Simulation summary

Calculations on Sc3GaAlN5 [Imm2] with DFT-r2SCAN yield a heat of formation of -1.53 eV/atom. With MACE-MPA-0 (machine-learned potential), we obtain for TaVW4 intermetallic [P4/mmm] a heat of formation of -0.10 eV/atom. With MACE-MPA-0 (machine-learned potential), we obtain for Ge3Si3N8 [P3] a heat of formation of -0.63 eV/atom. With DFT-PBEsol, we obtain for HfZr3Mo2Ge4 [Amm2] a heat of formation of -0.74 eV/atom. With PET-OMat-S (machine-learned potential), we obtain for Mn4Fe7RhSi4 (manganese iron rhodium silicide) [P-43m] a heat of formation of -0.37 eV/atom. Calculations on NbReS4 (niobium rhenium sulfide) [P-1] with r²SCAN+D3(BJ) yield a heat of formation of -0.98 eV/atom. With DFT-r2SCAN, we obtain for Cs2RbK2LiBi2 [R3m] a heat of formation of -0.54 eV/atom. Calculations on Sc3Ag3Te2Se4 [C2/m] with DFT-PBEsol yield a heat of formation of -0.98 eV/atom. Calculations on SnPb5O8 (tin lead oxide) [P2/m] with DFT-PBEsol yield a heat of formation of -1.24 eV/atom. Calculations on MgBiO3 [R-3] with DFT-PBEsol yield a heat of formation of -1.67 eV/atom. With MACE-MPA-0 (machine-learned potential), we obtain for Ba2Ru7O18 (barium ruthenium oxide) [P-1] a heat of formation of -1.45 eV/atom. With PBEsol+D3(BJ), we obtain for Au2GeO3 [Cc] (remark: doubtful: it includes the strain energy of another functional's geometry) a heat of formation of -0.54 eV/atom. With DFT (LDA), we obtain for WMoAl2N4 (tungsten molybdenum aluminum nitride) [P3m1] (remark: doubtful: it includes the strain energy of another functional's geometry) a heat of formation of -1.02 eV/atom. Calculations on Hf5Ti2C3N4 [R3m] with DFT-PBEsol yield a heat of formation of -1.48 eV/atom. With r²SCAN+D3(BJ)-ATM, we obtain for CaZnOS [P63mc] (remark: doubtful: it includes the strain energy of another functional's geometry) a heat of formation of -2.15 eV/atom. Calculations on PdAu2 intermetallic [R-3m] with PET-OMAD-S (machine-learned potential) yield a heat of formation of -0.05 eV/atom. Calculations on RbKBrI [P4/mmm] with DFT (LDA) (remark: doubtful: it includes the strain energy of another functional's geometry) yield a heat of formation of -1.91 eV/atom. Calculations on Co6HfZr2Si6 (cobalt hafnium zirconium silicide) [I4/mmm] with DFT-HSE06 yield a heat of formation of -0.66 eV/atom. With DFT-PBEsol, we obtain for Mo3W5Cr intermetallic [Imm2] a heat of formation of 0.03 eV/atom. With DFT (LDA), we obtain for ZrTi2Co3Cu6 intermetallic [Fmmm] (remark: doubtful: it includes the strain energy of another functional's geometry) a heat of formation of -0.21 eV/atom. Calculations on YRh2As2 (yttrium rhodium arsenide) [P4/nmm] with DFT (LDA) (remark: doubtful: it includes the strain energy of another functional's geometry) yield a heat of formation of -0.91 eV/atom. With MS-B86bl, we obtain for HfZr7N8O4 [Imm2] (remark: doubtful: it includes the strain energy of another functional's geometry) a heat of formation of -2.09 eV/atom. With PET-OMat-S (machine-learned potential), we obtain for Pd4Ge4SeS3 [P1] a heat of formation of -0.43 eV/atom. Calculations on SrMgCu2Ga2 [P-3m1] with DFT-PBEsol yield a heat of formation of -0.31 eV/atom.